When Ir₅CoAl₆(010) surface [Cmmm] (19.1 Å thick film) is calculated with r²SCAN, the magnetic moment is 0.06 μB/atom.
When TiPdPt₂Si₃Ge [Pm] is calculated with LDA, the density of states within about 0.4 eV of the Fermi level is 0.498 states/eV per atom.